Ba3BiN (space group P63/mmc) | phonons at Γ and the response to a field (r²SCAN+rVV10) | relative permittivity ε_r (static, AMSET input) 32.0 | effective polar-mode energy E_po 21 meV
half-Heusler LuPdSb (space group F-43m), temperature: 300, bands: hse06, carriers: holes, doping: 19 | phonons at Γ and the response to a field (r²SCAN) | relative permittivity ε_r (static, AMSET input) 19.0 | effective polar-mode energy E_po 19 meV
trigonal Cs₂NaSn₃Sb₃ (space group P3m1), temperature: 600, bands: hse06, carriers: electrons, doping: 19 | phonons at Γ and the response to a field (r²SCAN+rVV10) | relative permittivity ε_r (static, AMSET input) 12.9 | effective polar-mode energy E_po 12 meV
orthorhombic CdAsP (space group I2₁2₁2₁), temperature: 600, bands: hse06, carriers: electrons, doping: 19 | phonons at Γ and the response to a field (r²SCAN) | relative permittivity ε_r (static, AMSET input) 15.6 | effective polar-mode energy E_po 16 meV
PbSnGe2Te4 (space group R3m), temperature: 900, bands: hse06, carriers: electrons, doping: 19 | phonons at Γ and the response to a field (r²SCAN+rVV10) | relative permittivity ε_r (static, AMSET input) 194.6 | effective polar-mode energy E_po 17 meV
Sn3Te2Se (space group Pnma), temperature: 900, bands: hse06, carriers: holes, doping: 19 | phonons at Γ and the response to a field (r²SCAN+rVV10) | relative permittivity ε_r (static, AMSET input) 36.3 | effective polar-mode energy E_po 17 meV
AgCu2Sc3Se6 (space group C2/m) | phonons at Γ and the response to a field (r²SCAN) | relative permittivity ε_r (static, AMSET input) 20.3 | effective polar-mode energy E_po 28 meV
monoclinic Au₂SbAsTe₂ (space group P2₁/c), temperature: 600, bands: hse06, carriers: electrons, doping: 19 | phonons at Γ and the response to a field (r²SCAN+rVV10) | relative permittivity ε_r (static, AMSET input) 37.0 | effective polar-mode energy E_po 14 meV
orthorhombic YGeSbTe₄ (space group Pnma), temperature: 900, bands: hse06, carriers: holes, doping: 19 | phonons at Γ and the response to a field (r²SCAN) | relative permittivity ε_r (static, AMSET input) 76.1 | effective polar-mode energy E_po 15 meV
BaThTe3 (space group Pnma), temperature: 900, bands: hse06, carriers: holes, doping: 19 | phonons at Γ and the response to a field (r²SCAN) | relative permittivity ε_r (static, AMSET input) 17.2 | effective polar-mode energy E_po 15 meV
chalcopyrite MgSnSb₂, temperature: 600, bands: hse06, carriers: electrons, doping: 19 | phonons at Γ and the response to a field (r²SCAN+rVV10) | relative permittivity ε_r (static, AMSET input) 13.6 | effective polar-mode energy E_po 24 meV
hexagonal CsPbSb (space group P6₃mc), temperature: 600, bands: hse06, carriers: holes, doping: 19 | phonons at Γ and the response to a field (r²SCAN+rVV10) | relative permittivity ε_r (static, AMSET input) 13.1 | effective polar-mode energy E_po 12 meV